{"formula": "diamond cubic silicon", "sg": "#227", "case": "Fe interstitial, charge 0, spin 1, about Td symmetry, nucleus: Si with 4 Si at 2.34 to 2.36 Å, 4.74 Å from the atom with the most spin, mean of 4 alike", "xc": "HSE06", "remark": "the isotropic part lacks core polarization", "²⁹Si A-tensor principal component of least magnitude [MHz]": 4.62, "²⁹Si A-tensor principal component of second-largest magnitude [MHz]": 6.01, "largest-magnitude principal component of A(²⁹Si) [MHz]": 6.01}